DFT results

crystal & symmetry & method & result \\
\hline
Ga2SeS2 & Cc & DFT-HSE06 & calculated band-gap energy 2.7 eV \\
Ca$_{2}$GeN$_{2}$ & Cmce, no. 64 & DFT-r2SCAN & atomic volume 16 A^3/atom \\
Zr$_{2}$Pd$_{2}$Cu & P4/mbm, no. 127 & DFT-r2SCAN & principal component of the electric field gradient at the zirconium site -4.19 ×10²¹ V/m²; η$_{Q}$(Zr) 0.70; magnitude of C$_{Q}$(Zr) 17.8 MHz; max. NQR freq. (Zr) 4.96 MHz; principal component of the electric field gradient at the palladium site 10.9 ×10²¹ V/m²; η$_{Q}$(Pd) 0.54 \\
Y4InAsTe2 & P2/m & r2SCAN+rVV10 & formation energy per atom -1.4 eV/atom \\
NpS$_{3}$ & P2$_{1}$/m, no. 11 & r2SCAN+rVV10 & single-crystal elastic constant C46 1.3 GPa \\
K2Cu2Cl7 & P-1 & r2SCAN+rVV10 & Cu–Cl nearest-neighbor distance 2.18 angstrom; K–Cl nearest-neighbor distance 3.11 angstrom \\
K3BiCl6 & P21/c & r2SCAN+rVV10 & energy spacing of the two uppermost valence bands 0.00 eV \\
Rb$_{2}$Mg$_{3}$SiAs$_{4}$ & C222, no. 21 & r2SCAN+rVV10 & rubidium 4p occupation number per atom 6.0; band center ε_4p − E$_{VBM}$ of occupied Rb states -11.47 eV; silicon 3p occupation number per atom 2.5; arsenic 4s occupation number per atom 1.7; band center ε_4s − E$_{VBM}$ of occupied As states -9.94 eV; arsenic 4p occupation number per atom 4.5 \\
MgAg$_{2}$Au$_{6}$ & C2/m, no. 12 & DFT-r2SCAN & calculated band-gap energy 0.0 eV \\
Ca$_{5}$Ag$_{2}$Bi & I4/mcm, no. 140 & DFT-r2SCAN & D(E$_{F}$) with spin-orbit interaction 0.50 per eV per atom \\
LaNi$_{2}$SnSb & P4/nmm, no. 129 & DFT-r2SCAN & real relative permittivity (n² − k²) at 633 nm -0.62; imaginary permittivity ε″ at 633 nm 15 \\
Cr2UTcO8 & Cmmm & r2SCAN+U & chromium 3d occupation number per atom 4.0; band center ε_3d − E$_{VBM}$ of occupied Cr states -3.56 eV; uranium 6d occupation number per atom 1.6; band center ε_6d − E$_{VBM}$ of occupied U states -5.90 eV; uranium 5f occupation number per atom 2.4; band center ε_5f − E$_{VBM}$ of occupied U states -3.77 eV \\